Simulation summary

| compound | case | theory | remark | ΔE$_v$ relative to wurtzite (anion alignment) [eV] | lowest unoccupied level relative to that of the wurtzite phase, aligned at the anions [eV] |
|---|---|---|---|---|---|
| zinc-blende-type AlN alloyed with Zn and Ti at cation fractions of 16.7% and 16.7%, respectively | zero external stress, random alloy modelled by one Al$_{32}$Zn$_8$Ti$_8$N$_{48}$ SQS | HSE06 on r²SCAN+rVV10 geometries | not checked against measurements | -0.32 | -0.05 |
| rock salt ZnO with Na on 4.17% of the cation sites and Sc on 4.17% of the cation sites | stress-free, one quasi-random Zn44Na2Sc2O48 cell | HSE06 on r²SCAN+rVV10 geometries | not checked against measurements | 0.03 | 0.29 |
| layered hexagonal phase of AlN containing magnesium at 12.5% and titanium at 12.5% of the cation sites, constrained to stay flat | zero external stress, random alloy modelled by one Al$_{36}$Mg$_6$Ti$_6$N$_{48}$ SQS | HSE06 on r²SCAN+rVV10 geometries | not checked against measurements | 0.46 | 0.12 |
| rocksalt Al$_{0.67}$Sc$_{0.33}$N co-doped with 2.08% Be on the cation sublattice and 2.08% O on the anion sublattice | zero external stress, random alloy modelled by one Al$_{31}$Sc$_{16}$BeN$_{47}$O SQS | HSE06 on r²SCAN+rVV10 geometries | not checked against measurements | 1.11 | -0.87 |
| layered hexagonal (held flat) Al0.67Sc0.33N with Zn on 12.5% of the cation sites and compensating vacancies on 4.17% of the N sites | stress-free, one quasi-random Al26Sc16Zn6N46 cell | HSE06 on r²SCAN+rVV10 geometries | not checked against measurements | 0.66 | 0.19 |
| zinc-blende-type Al$_{0.67}$Sc$_{0.33}$N alloyed with Gd at a cation fraction of 4.17% | zero external stress, random alloy modelled by one Al$_{30}$Sc$_{16}$Gd$_2$N$_{48}$ SQS | HSE06 on r²SCAN+rVV10 geometries | not checked against measurements; 4f levels left out | 0.01 | -0.64 |
| h-BN-like Al$_{0.75}$Sc$_{0.25}$N with 12.5% B substitution on the cation sublattice, layers constrained to be planar | zero external stress, random alloy modelled by one Al$_{30}$Sc$_{12}$B$_6$N$_{48}$ SQS | HSE06 on r²SCAN+rVV10 geometries | not checked against measurements | 0.30 | -0.09 |
| zinc-blende-type ZnO alloyed with Sr at a cation fraction of 8.33% | zero external stress, random alloy modelled by one Zn$_{44}$Sr$_4$O$_{48}$ SQS | HSE06 on r²SCAN+rVV10 geometries | not checked against measurements | 0.02 | -0.07 |